[PBEsol+DMFT] orthorhombic RuNiCu5Al (Pmm2), at 4 GPa: maximum dynamically screened moment of a d shell in the paramagnetic state = 0.291 Bohr magnetons, max. instantaneous d moment = 1.458 Bohr magnetons, quasiparticle mass enhancement 1/Z = 1.349
[HSE06] B3Al5Sb7As (R3m): calculated E_gap = 0.34 eV
[PBEsol] tetragonal SrGaAlS4 (P4/nbm): C13 = 18.34 GPa, C33 = 115.9 GPa, C44 = 21.49 GPa, ν_VRH = 0.245, longitudinal acoustic velocity (polycrystalline average) = 4.666 km s⁻¹, transverse sound velocity v_t of the polycrystalline aggregate = 2.713 km s⁻¹
[PBEsol] orthorhombic Cr4FeCoAl6 (Amm2), at the lattice parameters of FeRu4CoAl6: calculated E_gap = 0.00 eV
[TASK] tetragonal Al3Mo2Cu (P4/mmm), (001) biaxial strain, ε = -2%: calculated E_gap = 0.00 eV
[HISS] trigonal CoPd2CuSn4 (P3m1), at the lattice parameters of CoAu2CuSn4: calculated E_gap = 0.00 eV
[PBEsol] hexagonal Pt3In2 (P6_3/mmc), uniaxial strain ∥ [1-100]: -2%: mean atomic volume = 18.4 Å3/atom
[PBEsol] orthorhombic KInS (Cmcm): lowest optical phonon frequency at Γ (imaginary shown as negative) = 54.93 cm^-1
[MS-B86bl] rhombohedral Pt2Ag3 (R-3m): near-Fermi-level density of states (DOS, window half-width ≈ 0.2 eV) = 0.379 states/eV per atom
[PBEsol] Ti2PdRh5 (I4/mmm): near-Fermi-level density of states (DOS, window half-width ≈ 0.2 eV) = 0.790 states/eV per atom
[PBEsol] Zn3N2 (R-3c): mean atomic volume = 11.1 Å3/atom
[PBEsol] hexagonal Ru6Ge2Si (P-62m) (remark: without LO-TO splitting): highest optical phonon frequency at Γ = 353 cm^-1
[HSE06+BSE] BeHg3S4 (P-43m), at 0.5 GPa: optical transition energy (median) = 4.463 eV
[PBEsol] orthorhombic VMnCoPt (Pmmm) (remark: doubtful): formation energy = -0.34 eV/atom
[PBEsol] orthorhombic Fe3PtNi2 (Cmmm), +1.2% shear, axes [001] and [100]: net magnetization = 1.60 Bohr magnetons per atom
[r2SCAN] rhombohedral LaGaH6 (R-3m): mean atomic volume = 9.4 Å3/atom
[PBEsol+SOC] tetragonal TiTa4Fe5 (P4/mmm): net magnetization = 0.28 Bohr magnetons per atom
[HSE06+D3(BJ)] orthorhombic C10H6As4Te4 (Fmmm): calculated minimum vertical band gap = 0.750 eV, harmonic mean of the directional hole effective masses = 0.717 m_e
[LDA] orthorhombic Hf2WTiO8 (C222): net magnetization = 0.12 Bohr magnetons per atom
[r2SCAN] tetragonal Ir2CoNiAl4 (P4/mmm): formation energy = -0.83 eV/atom
[TPSS] trigonal ScTiPbN (P-3m1) (remark: doubtful: it includes the strain energy of another functional's geometry): formation energy = -1.10 eV/atom
[PBEsol] orthorhombic MgMn3SeTe3 (Amm2) (remark: not the ground state): formation energy = -0.14 eV/atom
[PBEsol] hexagonal TaN (P-62m), uniaxial strain ∥ [1-100]: +2% (remark: doubtful: the average over energy may be far from the value at the Fermi level itself, and can even change the other way): near-Fermi-level density of states (DOS, window half-width ≈ 0.2 eV) = 0.102 states/eV per atom
[PBEsol] tetragonal PbGeSi4N8 (I-4): C33 = 267.6 GPa, C44 = 139.0 GPa, ν_VRH = 0.297, longitudinal acoustic velocity (polycrystalline average) = 7.993 km s⁻¹, transverse sound velocity v_t of the polycrystalline aggregate = 4.295 km s⁻¹, θ_D from elastic constants = 641.5 K